{"formula": "CsZnTiOF5", "sg": "Imma", "xc": "Boltzmann transport at a constant relaxation time (r2SCAN's bands fitted to HSE06's, with spin-orbit coupling)", "conductivity effective mass m*_c at 600 K for a hole concentration of 10²¹ cm⁻³ [m₀]": 3.04, "thermopower at 600 K for hole doping of 10²¹ cm⁻³ within the constant scattering time approximation [uV/K]": 244, "n-type PF_best/PF_worst at 600 K and the optimal doping for the best axis": 448.5, "best-to-worst-axis S²σ ratio at 600 K, at the hole concentration that maximizes the best-axis S²σ": 21.9, "complexity factor N_v*K* for n-type doping of 10²¹ carriers/cm³ at 600 K": 4.8, "hole complexity factor at 600 K and p = 10²¹ cm⁻³": 3.5}
{"formula": "Cs2Li2TiO4 (cesium lithium titanium oxide)", "sg": "P-1", "xc": "Boltzmann transport at a constant relaxation time (r2SCAN's bands fitted to HSE06's, with spin-orbit coupling)", "conductivity effective mass m*_c at 600 K for a hole concentration of 10²¹ cm⁻³ [m₀]": 8.38, "thermopower at 600 K for hole doping of 10²¹ cm⁻³ within the constant scattering time approximation [uV/K]": 182, "n-type PF_best/PF_worst at 600 K and the optimal doping for the best axis": 3.2, "best-to-worst-axis S²σ ratio at 600 K, at the hole concentration that maximizes the best-axis S²σ": 3.2, "complexity factor N_v*K* for n-type doping of 10²¹ carriers/cm³ at 600 K": 0.4, "hole complexity factor at 600 K and p = 10²¹ cm⁻³": 0.3}